[PET-OMat-S (machine-learned potential)] CsCl-type AgSc (110), 4.9 Å slab: E_surf = 1.02 J/m²
[DFT-PBE] AlN (Fm-3m), (001) surface, 10.1 Å film (remark: doubtful: it includes the strain energy of another functional's geometry): E_surf = 1.24 J/m²
[WC] rock-salt tin monoarsenide (001) (Fm-3m), 17.1 Å slab (remark: doubtful): E_surf = 0.58 J/m²
[DFT-PBEsol] YSc4N5 (C2/m), (100) surface, 9.3 Å film: E_surf = 3.05 J/m²